MoSSe [P3m1], (0001) in-plane biaxial strain of -1.5% by PBE+D3(BJ) → calculated direct band gap 1.079 eV
InGaAl2O6 [Cm] by revPBE → harmonic mean of the directional hole effective masses 3.583 m0
HgCdS2 [P63mc] by DFT (LDA) → cell volume per atom 24.6 A^3/atom
NiO [P63mc], on the lattice of ZnO by PBE+U → maximum local spin moment 1.699 μB [measured: unstrained NiO (Fm-3m): ordered moment = 1.9 μB (for Ni)]
ordered In1.5Ga0.5O3 [R3], +1.2% [0001]/[11-20] shear strain by DFT-PBE → calculated direct band gap 1.247 eV
CuGaAsCl, sheet by DFT-PBE → calculated electronic band gap 0.00 eV
FePtMn2 [F-43m] by AM05 → magnetic moment per atom 1.94 μ_B/atom
pyrochlore Nd2Ir2O7, (001) in-plane biaxial strain of +3% by DFT-PBE → cell volume per atom 13.2 A^3/atom
Sr3Hf2ZrO9 [P4/mmm], (001) in-plane biaxial strain of -1.5% by DFT (r2SCAN) → harmonic mean of the directional hole effective masses 1.263 m0, total energy per atom referenced to zero strain 8.747 meV atom⁻¹, half-trace of the in-plane stress tensor (compression negative) -6.691 GPa
Na3P [Fm-3m] by MACE-MPA-0 (machine-learned potential) (remark: without LO-TO splitting) → highest-frequency Γ mode without LO–TO splitting 204 cm^-1
SnGe [P63mc] by DFT (LDA) → density of states at the Fermi level 0.028 states/eV per atom, ΔE relative to the ZB phase 14.65 meV atom⁻¹
PdNi [P-6m2], spins ferromagnetic by DFT-PBE → cell volume per atom 13.4 A^3/atom
InGa3AsSb3 [R3m] by PET-OMAD-S (machine-learned potential) → lowest zone-center optical phonon frequency (negative if imaginary) 46.48 cm^-1
Pb2SrTi3O9 [Cmmm], at 4 GPa by DFT (r2SCAN) → cell volume per atom 11.9 A^3/atom
ordered PbS0.5Se0.5 [Fd-3m] by DFT-PBE → harmonic mean of the directional hole effective masses 0.140 m0, energy relative to the Pmm2 ordering -7.416 meV atom⁻¹
clinopyroxene CoGeO3, FM ordering by PBE0 → calculated electronic band gap 3.59 eV
ordered Si1.5Ge0.5C [I-4m2] by PET-OMAD-S (machine-learned potential) → lowest zone-center optical phonon frequency (negative if imaginary) 144.6 cm^-1
wurtzite AlSb [P63mc] by DFT (LDA) (remark: doubtful) → m_e* 0.15 m0 [measured: AlSb (zincblende, F-43m): electron mass = 0.39 m_e]
MgCdZn3S5 [R3m] by PBE+D4 → m_e* 0.18 m0
GeSe2 [Fdd2] by DFT-PBE (remark: doubtful) → harmonic mean of the directional hole effective masses 1.788 m0
Fe3AlH [Pm-3m] by PET-OMat-S (machine-learned potential) → bulk modulus B_0 152 GPa
RhPd [R-3m], +0.75% biaxial strain in the (0001) plane by DFT-PBEsol → (0001) out-of-plane strain -0.551 %
wurtzite BP [P63mc] by DFT-PBE → static dielectric constant ε_0 9.2 [measured: BP (phase not stated): static permittivity = 11 (zero frequency)]
TaNbRu2 [P4/mmm], +1.5% biaxial strain in the (100) plane by DFT-PBEsol → electronic DOS in a window of about ±0.2 eV centered on the Fermi energy 0.869 states/eV per atom, half-trace of the in-plane stress tensor (compression negative) 6.542 GPa
BaSrPt2O6 [P-6m2] by MACE-MPA-0 (machine-learned potential) → formation enthalpy -1.58 eV/atom
MgCdSSe [P3m1], under uniaxial strain of +3.6% in the [11-20] direction by GW (G0W0 from PBEsol) → calculated electronic band gap 2.68 eV
ordered Si0.25Ge0.75 [P-4m2], (001) in-plane biaxial strain of -3% by Tersoff (force field) → total energy per atom referenced to zero strain 19.87 meV atom⁻¹, half-trace of the in-plane stress tensor (compression negative) -4.958 GPa
Mg2Si [Fm-3m] by DFT (r2SCAN) → calculated electronic band gap 0.45 eV [measured: band gap = 0.77 eV (antifluorite, 0 K, indirect)]
NbMnN [I41md], (001) in-plane biaxial strain of +2% by WC → electronic DOS in a window of about ±0.2 eV centered on the Fermi energy 0.579 states/eV per atom, maximum local spin moment 2.173 μB
NiFe [R-3m] by RPBE → electronic DOS in a window of about ±0.4 eV centered on the Fermi energy 0.964 states/eV per atom, near-E_F spin polarization -51.95 %, maximum local spin moment 2.556 μB [measured: Fe0.5Ni0.5 (alloy, Fm-3m): ordered moment = 2.6 μB (for Fe, neutron diffraction and magnetometry)]
SrRuO3 [C2/m] by DFT (LDA) → calculated electronic band gap 0.00 eV [measured: SrRuO3 (Pnma): band gap = 0 eV (a metal, no gap)]
Zr3Ti3Hg2 [R32], +2% biaxial strain in the (10-10) plane, other dimensions held by DFT (LDA) → mean NN distance 2.745 Å, min. Zr–1NN distance 2.661 Å, distance from Zr to its farthest first-shell neighbor 3.352 Å